* HCOOH* dissociation to CHOH* + O* at the (100) surface of iridium: r2SCAN+rVV10//rev-vdW-DF2 (remark: not checked against measurements) ΔE of reaction with adsorbates at infinite separation -0.23 eV
* TiSi2 (#70), random substitution of titanium by zirconium, defect-to-lattice-site ratio 11.9:100, corresponding to 36% of the titanium positions: DFT-PBEsol electronic density of states at the Fermi energy, N(EF) 0.38 states/(eV atom)
* m-HfO2, Si-on-Hf substitution neighboring a S-on-O substitution (Si_Hf–S_O), charge +1, spin 1/2, on the O site with 4 Hf at a mean 2.20 Å, about C1 symmetry, nucleus: O with 3 Hf at 2.12 to 2.19 Å and 1 S at 2.35 Å, 2.35 Å from the atom with the most spin: DD-PBE0 on HSE06 geometries (remark: this charge is never the stable one) ¹⁷O hyperfine coupling (Axx + Ayy + Azz)/3 -79.9 MHz, ¹⁷O dipolar hyperfine coupling T (A∥ = a_iso + 2T) -58.6 MHz, electric quadrupole interaction constant eQV_zz/h of O-17 -5.19 MHz, spin-up minus spin-down electron count in the atom's Voronoi cell 0.355 electrons
* Ta3N5 (amorphous), one Ar atom, at rest in the lowest-energy site of one cell, centered 2.82 Å from the nearest atom of the pristine glass, shortest contact Ar–N 2.90 Å: r2SCAN+rVV10 (remark: a learned potential made the glass) Ar Bader charge -0.03 e, largest single-atom displacement of the glass network 0.08 Å, energy cost of deforming the glass 0.05 eV
* CH2 adsorbed on Ru(0001) precovered with 1.9 chd per nm², 1.59 nm² cell, chd: 1,3-cyclohexadiene: r2SCAN+rVV10//rev-vdW-DF2 (remark: the same calculation in rev-vdW-DF2 missed its lab check on clean surfaces) formation energy w.r.t. CH4(g) + H2(g) 0.51 eV
* Al(CH3CH(CH2)CH3)2(C5H5)_ads → Al(CH3CH(CH2)CH3)2_ads + C5H5_ads on the Al-terminated Ni2Al3 (10-11) surface: harmonic transition-state theory on RPBE//rev-vdW-DF2 base-10 logarithm of the per-site reverse rate constant in s⁻¹ at 300 °C and unit coverages 5.0, log10 of the fraction of gas-phase collisions with the surface that lead to reaction at 300 °C -6.7
* Ti3SiC2 (#194), Rh at an interstitial site (Rh_i): DFT (r2SCAN) Bader charge on Rh -1.54 e, magnetic moment on the Rh atom 0 Bohr magnetons, relaxation volume ΔV_rel 12.6 Å^3, shortest rhodium-silicon distance 2.28 Å, shortest rhodium-titanium distance 2.49 Å
* Zn/Si co-doped zinc-blende Al0.67Sc0.33N (4.17% Zn and 4.17% Si, as fractions of cation sites), 0 GPa, Al28Sc16Si2Zn2N48 quasirandom supercell, single configuration: r2SCAN+rVV10 (remark: not checked against measurements) ΔE vs. wurtzite (B4) 91.1 meV per formula unit
* Si3N4 (amorphous, surface F: 4.3 nm⁻², surface NH: 4.3 nm⁻²), etch step (*N)2(*NH)SiF + CHF3(g) → (*N)2SiF2 + *NH(CHF2) (CHF3 breaking the Si-N back bond (to *NH)), Si site with initial bond lengths Si-F 1.59 Å and Si-N 1.69, 1.80, 1.84 Å, breaking the 1.69 Å bond, 1.16 nm² cell: r2SCAN+rVV10 (remark: its edge-sharing tetrahedra may be unusually reactive; one patch of a glass that a learned potential made; one site of one small amorphous model; other bonds change too; the surface is metastable, as it has a lower form) ZPE correction to the reaction energy (separated reactants → product) 0.02 eV
* SiH2Cl2* → SiHCl2* + H* on the Si-terminated tetragonal WSi2(112) surface with 4.0 N(CH3)2/nm² preadsorbed, 1.24 nm² of surface per periodic cell: r2SCAN+rVV10//rev-vdW-DF2 (remark: not checked against measurements) ΔE of reaction with adsorbates at infinite separation -0.66 eV
* amorphous InGaZnO4 surface at a coverage of 6.9 OH per nm², surface O atom (bonded to Ga, and to Mo of the adsorbate; 1.3 Å below the adsorbate-free surface's top heavy atom; one of 2 alike) beside the adsorbed product of the step O-H* + O-MoF5* → (O)2MoF4* + HF (earlier: MoF6 binds at O-H and loses F as HF), adsorption density 0.86 nm⁻²: r2SCAN on r2SCAN+rVV10 geometries (remark: one small patch, and a learned potential made the glass; the surface is metastable, as it has a lower form; the product may have lower forms) net Bader charge of the oxygen atom in the ground state -0.92 e
* amorphous Ga-Zn oxide (Ga:Zn = 5:1), O atom (bonded to 3 Ga; 3.52 Å from the defect) at interstitial H (charge -1; as a hydroxyl; nearest metals Ga at 2.5 Å, Zn at 2.6 Å, Ga at 2.7 Å, Zn at 2.8 Å and Ga at 3.0 Å): LAK on r2SCAN geometries (remark: such values missed their lab check; a learned potential made the glass; metals trap two of the electrons) ¹⁷O QCC (C_Q) 5.55 MHz
* ZrSi2 (Cmcm), Ar trapped at a vacancy of Zr: r2SCAN+rVV10 on rescaled r2SCAN geometries (remark: not checked against measurements) log₁₀(N_vac/N_host) for a trapped Ar fraction of 0.5 at T = 100 °C -46.4, log₁₀(N_vac/N_host) for a trapped Ar fraction of 0.5 at T = 400 °C -25.6, log₁₀(N_vac/N_host) for a trapped Ar fraction of 0.5 at T = 800 °C -15.9
* freestanding Hf0.5Zr0.5O2 membrane with (001) faces and 6 cation layers, derived from the polar oIII polymorph (Pca2_1), polar c axis, alternating Hf and Zr planes, 1 O per 26 Å² cell on each surface replaced by 2 F apiece, surfaces labeled by the as-cut polarization: PBEsol on r2SCAN+rVV10 geometries (remark: not checked against measurements; the film left that phase as it relaxed, and what it became depends on the search) area-normalized excess energy ΔE/2A (average of both faces, relative to the crystal and free HF and H2O at 0 K) -0.150 J/m^2, E_form referenced to monoclinic P21/c bulk and free molecular HF and H2O at 0 K 14.6 meV per cation, vacuum level of the positively polarized surface relative to the negatively polarized surface 0.00 eV
* Al2Sc (Fd-3m), free-standing 0.69 nm thick (100) film, 7 atomic layers, both faces Al-terminated: DFT (r2SCAN) (remark: not checked against measurements; the relaxation wasn't fully converged; magnetic here, unlike the bulk, perhaps spuriously) formation energy per atom relative to the bulk compound at 0 K (chemical potential of excess atoms taken from aluminum metal) 0.456 eV/atom, excess energy per unit nominal surface area at 0 K with metallic aluminum as the reference for surplus atoms 1.41 J/m^2
* anatase-phase TiO2(101) after fluorination, with 5.2 nm⁻² terminal F and 5.2 nm⁻² bridging F, etch step *TiF + *O + HF(g) + HF(g) → *TiF-F + *O-H + HF(g), where F is shared with Ti (HF splitting its H-F bond over TiF and O, with a second HF as the proton's relay), at a site with one Ti that starts bonded to O at 1.86, O at 1.93, O at 1.93, O at 1.96, O at 2.00 and F at 1.98 Å, 1.16 nm² cell: RPBE//r2SCAN+rVV10 (remark: not checked against measurements) co-adsorption energy of the two reactant molecules (negative if bound) -0.12 eV, reaction energy from separated reactants to separated products 1.28 eV, reaction energy ΔEr (free reactants to adsorbed products, desorption excluded) 1.29 eV, energy required to desorb the volatile reaction product 0.00 eV